Computed values

| crystal | space group | method | remark | heat of formation [eV/atom] |
|---|---|---|---|---|
| W4Se3Te5 | Pm | PET-OMat-S (machine-learned potential) | doubtful: it includes the strain energy of another functional's geometry | -0.19 |
| skutterudite-type NiSb3 | - | DFT (PBEsol) | - | -0.15 |